First-principles data

PBEsol ΔSCF on r2SCAN+rVV10 geometries run on bare, unpassivated (001) surface of the C54 polymorph of TiSi₂ (remark: its lab check passed, but had no case like this; the thin slab distorts; the surface is metastable, as it has a lower form; its calibration, in a metal, may not carry over) finished: Fermi-referenced Ti 2p3/2 binding energy of the interior line in the bulk, calibrated using one measured line = 453.36 eV
r2SCAN ΔSCF run on amorphous HfO₂ film with TiN(001) top and bottom electrodes, Ti atom (bonded to 1 O at 1.89 Å and 6 N at 2.07 to 2.33 Å; bonded to the added O; 2.1 Å into the electrode from the electrode's outer plane) at interstitial O (3.2 Å into the electrode from the electrode's outer plane) in a stack (remark: atoms' shifts narrowly missed their lab check; one small model of the interface; the stack has a lower, rebuilt form) finished: Ti 2p3/2 core-electron binding energy (CEBE) from the Fermi level, with one-line calibration to experiment = 455.31 eV, shift in the titanium 2p binding energy from its average in the interior of the electrode in the structure without the defect = 0.13 eV
RPBE ΔSCF on r2SCAN+rVV10 geometries run on bare TiN(100) surface, surface Ti atom (bonded to H and 5 N; 0.1 Å below the adsorbate-free surface's top heavy atom; one of 2 alike) beside intact adsorbed trisilylamine, surface concentration Γ = 0.86 nm⁻² (remark: its lab check passed, but had no case like this; its calibration, in a metal, may not carry over; at best metastable, as a reacted form is lower) finished: Ti 2p3/2 core-level binding energy (CLBE, Fermi-level reference, aligned to one measured peak) = 454.81 eV
r2SCAN ΔSCF on r2SCAN+rVV10 geometries run on hydroxylated anatase TiO2(001), with 4.7 terminal OH per nm², surface Ti atom (bonded to 6 O; 1.5 Å below the adsorbate-free surface's top heavy atom) beside the adsorbed product of the step O-TiCl3* + H2O → O-TiCl2(OH)* + HCl (earlier: TiCl4 binds at O-H and loses Cl as HCl), coverage 0.78 per nm² (remark: its lab check passed, but had no case like this; the real surface's full reconstruction is left out; its calibration, in a metal, may not carry over; the product may have lower forms; less sure for a transition metal in a compound) finished: EB(Ti 2p3/2) (adsorbate-free surface E_vac = 0, calibrated to one experimental line) = 463.61 eV
r2SCAN ΔSCF run on TiN(001)/m-ZrO₂(010)/TiN(001) stack with 5.5 extra O atoms per nm², Ti atom (bonded to 5 N at 2.00 to 2.38 Å, 1 O at 2.20 Å and 1 Cl at 2.39 Å; bonded to the added Cl; in the electrode's outer plane) at Cl on O's site (2.1 Å into the monoclinic ZrO2(010) from the electrode's outer plane) in a stack (remark: atoms' shifts narrowly missed their lab check; one small model of the interface) finished: Ti 2p3/2 core-electron binding energy (CEBE) from the Fermi level, with one-line calibration to experiment = 455.77 eV, shift in the titanium 2p binding energy from its average in the interior of the electrode in the structure without the defect = 0.72 eV
LAK ΔSCF on r2SCAN geometries run on amorphous HfO₂ film with Ti₃AlC(001) top and bottom electrodes, Ti atom (bonded to 1 C at 2.06 Å, 1 O at 2.42 Å, 2 Al at 2.65 to 2.85 Å and 1 Hf at 2.84 Å; in the electrode's outer plane) in a stack (remark: atoms' shifts narrowly missed their lab check; one small model of the interface; the stack's own moments are left out) finished: Ti 2p3/2 core-electron binding energy (CEBE) from the Fermi level, with one-line calibration to experiment = 453.90 eV, Ti 2p binding energy shift relative to the average peak position in the electrode interior = -0.27 eV
LAK ΔSCF on r2SCAN geometries run on orthorhombic Hf₀.₅Zr₀.₅O₂ thin film between (111)-oriented TiN electrodes, with 5.6 additional oxygen atoms per square nanometer, Ti atom (bonded to 1 O at 2.00 Å and 6 N at 2.12 to 2.23 Å; bonded to the added O; 2.5 Å into the electrode from the electrode's outer plane that the polarization points away from) at interstitial O (2.6 Å into the electrode from the electrode's outer plane that the polarization points towards) in a stack (remark: atoms' shifts narrowly missed their lab check; one small model of the interface; the oxide has a head-to-head domain wall) finished: Ti 2p3/2 core-electron binding energy (CEBE) from the Fermi level, with one-line calibration to experiment = 455.43 eV, shift in the titanium 2p binding energy from its average in the interior of the electrode in the structure without the defect = 0.41 eV
RPBE ΔSCF on r2SCAN+rVV10 geometries run on pristine Mo(110), Ti atom (bonded to 4 Cl, and to 2 Mo of the surface) of intact adsorbed TiCl4, surface concentration Γ = 0.89 nm⁻² (remark: its lab check passed, but had no case like this; partly dissociated, with a bond stretched by over 18%; its calibration, in a metal, may not carry over; at best metastable, as a reacted form is lower; less sure for a transition metal in a compound) finished: Ti 2p3/2 core-level binding energy (CLBE, Fermi-level reference, aligned to one measured peak) = 454.16 eV
PBEsol ΔSCF on r2SCAN+rVV10 geometries run on bare Ru(0001), Ti atom (bonded to 4 Cl, and to Ru of the surface) of intact adsorbed TiCl4, coverage 0.99 per nm² (remark: its lab check passed, but had no case like this; its calibration, in a metal, may not carry over; less sure for a transition metal in a compound) finished: Ti 2p3/2 core-level binding energy (CLBE, Fermi-level reference, aligned to one measured peak) = 454.51 eV